Calculated properties

1. rhombohedral B₅P₃As₂ (R3m, rhombohedral): DFT-LDA volume per atom 12.1 A^3/atom